crystal & space group & theory & remark & top zone-centre optical mode [cm^-1] \\
\hline
AuSnSb & F-43m & DFT (r2SCAN) & without LO-TO splitting & 89 \\